DFT results

[DD-r2SCAN] 4H-silicon carbide, Si vacancy adjacent to P incorporated on the Si sublattice, global-minimum configuration found for each charge state (remark: not checked against measurements): defect relaxation volume in charge state -1 at EF = E_VBM = 0.6 Å^3, Ω_rel for q = -1 with EF at the conduction-band minimum = 0.1 Å^3, change in formation energy per unit tensile biaxial strain in the (001) plane for charge state -1 with the Fermi level at the valence band maximum = 24 meV/%, lowest slope of formation energy vs. tensile strain among defect orientations, uniaxial stress along [100], charge -1, Fermi level at the valence band maximum = 5 meV/%, max. dE_f/dε over orientations (uniaxial stress ∥ [100], tensile ε > 0, q = -1, EF = E_VBM) = 19 meV/%
[r2SCAN meta-GGA] tetragonal rutile tin dioxide, Ir incorporated on the Sn sublattice, global-minimum configuration found for each charge state (remark: not checked against measurements): defect relaxation volume in charge state +1 at EF = E_VBM = -4.9 Å^3, Ω_rel for q = +1 with EF at the conduction-band minimum = 3.7 Å^3
[r2SCAN meta-GGA] β-Si3N4 [P63/m], Ti on Si's site next to interstitial H, in its lowest form at each charge (remark: not checked against measurements): relaxation volume in charge state 0 = 10.3 Å^3
[HSE06 hybrid DFT] ZrSiO4 [I41/amd], P on Si's site next to a vacancy of Zr, in its lowest form at each charge (remark: not checked against measurements): defect relaxation volume in charge state -3 at EF = E_VBM = 9.2 Å^3, Ω_rel for q = -3 with EF at the conduction-band minimum = -4.0 Å^3, change in formation energy per unit tensile biaxial strain in the (001) plane for charge state -3 with the Fermi level at the valence band maximum = -158 meV/%, lowest slope of formation energy vs. tensile strain among defect orientations, uniaxial stress along [100], charge -3, Fermi level at the valence band maximum = -96 meV/%, max. dE_f/dε over orientations (uniaxial stress ∥ [100], tensile ε > 0, q = -3, EF = E_VBM) = -55 meV/%
[HSE06 hybrid DFT] HfZrO4 (HZO) [Pc], O vacancy adjacent to La incorporated on the Hf sublattice, atomically ordered alloy, global-minimum geometry for each charge state q (remark: not checked against measurements): defect relaxation volume in charge state -1 at EF = E_VBM = 10.1 Å^3, Ω_rel for q = -1 with EF at the conduction-band minimum = 8.4 Å^3, change in formation energy per unit tensile biaxial strain in the (001) plane for charge state -1 with the Fermi level at the valence band maximum = -177 meV/%, dE^f/dε under [100] uniaxial tension, charge state -1, EF = EV = -30 meV/%
[HSE06 hybrid DFT] monoclinic ZrO2 [P21/c], F on O's site next to Nb on Zr's site, in its lowest form at each charge (remark: the pair may not be bound; not checked against measurements): defect relaxation volume in charge state +2 at EF = E_VBM = -2.7 Å^3, Ω_rel for q = +2 with EF at the conduction-band minimum = -3.8 Å^3, change in formation energy per unit tensile biaxial strain in the (001) plane for charge state +2 with the Fermi level at the valence band maximum = 142 meV/%, dE^f/dε under [100] uniaxial tension, charge state +2, EF = EV = 89 meV/%
[r2SCAN meta-GGA] A-type lanthanum oxide, Y incorporated on the La sublattice adjacent to Ge incorporated on the La sublattice, global-minimum configuration found for each charge state (remark: not checked against measurements): defect relaxation volume in charge state +1 at EF = E_VBM = -5.7 Å^3, Ω_rel for q = +1 with EF at the conduction-band minimum = -5.4 Å^3, change in formation energy per unit tensile biaxial strain in the (001) plane for charge state +1 with the Fermi level at the valence band maximum = 347 meV/%, dE^f/dε under [100] uniaxial tension, charge state +1, EF = EV = 66 meV/%
[HSE06 hybrid DFT] alpha-quartz SiO2 [P3221], Sn on Si's site next to interstitial H, in its lowest form at each charge (remark: not checked against measurements): defect relaxation volume in charge state +1 at EF = E_VBM = 9.7 Å^3, Ω_rel for q = +1 with EF at the conduction-band minimum = 26.5 Å^3, change in formation energy per unit tensile biaxial strain in the (001) plane for charge state +1 with the Fermi level at the valence band maximum = -39 meV/%, lowest slope of formation energy vs. tensile strain among defect orientations, uniaxial stress along [100], charge +1, Fermi level at the valence band maximum = -46 meV/%, max. dE_f/dε over orientations (uniaxial stress ∥ [100], tensile ε > 0, q = +1, EF = E_VBM) = 15 meV/%
[r2SCAN meta-GGA] Ta (tantalum) [Im-3m], Ge-vacancy complex, ground-state configuration along the migration path (remark: the same calculation in PBEsol missed its lab check): Ω_rel = -11.8 Å^3
[r2SCAN meta-GGA] GaN (gallium nitride), O incorporated on the N sublattice adjacent to Fe incorporated on the Ga sublattice, global-minimum configuration found for each charge state (remark: not checked against measurements): defect relaxation volume in charge state +1 at EF = E_VBM = 1.6 Å^3, Ω_rel for q = +1 with EF at the conduction-band minimum = 7.3 Å^3, change in formation energy per unit tensile biaxial strain in the (001) plane for charge state +1 with the Fermi level at the valence band maximum = -72 meV/%, lowest slope of formation energy vs. tensile strain among defect orientations, uniaxial stress along [100], charge +1, Fermi level at the valence band maximum = -28 meV/%, max. dE_f/dε over orientations (uniaxial stress ∥ [100], tensile ε > 0, q = +1, EF = E_VBM) = -17 meV/%
[HSE06 hybrid DFT] AlN (aluminum nitride), Mg incorporated on the Al sublattice adjacent to Be incorporated on the Al sublattice, global-minimum configuration found for each charge state (remark: not checked against measurements): relaxation volume in charge state 0 = 3.9 Å^3, formation energy sensitivity to equibiaxial tensile strain in the (001) plane for the defect with charge 0, ∂E_form/∂ε = -41 meV/%, strain sensitivity of the defect formation energy under [100] uniaxial tensile stress, signed minimum over orientations (q = 0) = -33 meV/%, rate of change of the formation energy with uniaxial-stress tensile strain along [100], q = 0, highest value over orientations = 5 meV/%
[r2SCAN meta-GGA] Ti5Si3 [P63/mcm], F trapped at a vacancy of Si, F next to 3 Ti (remark: rough, from a coarse k-mesh): Ω_rel = -1.0 Å^3
[r2SCAN meta-GGA] wurtzite ZnO [P63mc], Sn on Zn's site next to interstitial H, in its lowest form at each charge (remark: not checked against measurements): defect relaxation volume in charge state +1 at EF = E_VBM = 15.0 Å^3, Ω_rel for q = +1 with EF at the conduction-band minimum = 16.6 Å^3, change in formation energy per unit tensile biaxial strain in the (001) plane for charge state +1 with the Fermi level at the valence band maximum = -176 meV/%, lowest slope of formation energy vs. tensile strain among defect orientations, uniaxial stress along [100], charge +1, Fermi level at the valence band maximum = -61 meV/%, max. dE_f/dε over orientations (uniaxial stress ∥ [100], tensile ε > 0, q = +1, EF = E_VBM) = -17 meV/%
[r2SCAN meta-GGA] alpha-quartz GeO2 [P3121], N on O's site next to interstitial H, in its lowest form at each charge (remark: not checked against measurements): defect relaxation volume in charge state +1 at EF = E_VBM = 0.9 Å^3, Ω_rel for q = +1 with EF at the conduction-band minimum = 7.6 Å^3
[r2SCAN meta-GGA] CuAu-I ordered InGaAs2 [P-4m2], Ag incorporated on the Ga sublattice, atomically ordered alloy, global-minimum geometry for each charge state q (remark: not checked against measurements): defect relaxation volume in charge state -1 at EF = E_VBM = 5.3 Å^3, Ω_rel for q = -1 with EF at the conduction-band minimum = -10.1 Å^3, change in formation energy per unit tensile biaxial strain in the (001) plane for charge state -1 with the Fermi level at the valence band maximum = -55 meV/%, slope of defect formation energy vs. tensile strain, uniaxial stress loading along tetragonal [100], charge -1, Fermi level at VBM = -27 meV/%
[r2SCAN meta-GGA] zinc-blende GaP [F-43m], Ru on Ga's site, in its lowest form at each charge (remark: the spin is unsure; not checked against measurements): defect relaxation volume in charge state -1 at EF = E_VBM = -3.6 Å^3, Ω_rel for q = -1 with EF at the conduction-band minimum = -0.5 Å^3, change in formation energy per unit tensile biaxial strain in the (001) plane for charge state -1 with the Fermi level at the valence band maximum = 22 meV/%, lowest slope of formation energy vs. tensile strain among defect orientations, uniaxial stress along [110], charge -1, Fermi level at the valence band maximum = -11 meV/%, max. dE_f/dε over orientations (uniaxial stress ∥ [110], tensile ε > 0, q = -1, EF = E_VBM) = 33 meV/%